When orthorhombic SrCuF4 (Cmc21, No. 36) is calculated with r2SCAN+U, the electrons per atom (filled shells, Cu 3d) is 9.1, the band centre from the valence band top (filled shells, Cu 3d) is -2.92 eV, the electrons per atom (filled shells, F 2p) is 5.8 and the band centre from the valence band top (filled shells, F 2p) is -2.90 eV. When monoclinic CsK2VBr8 (P2/m, No. 10) is calculated with r2SCAN+rVV10, the energy of formation is -1.4 eV/atom.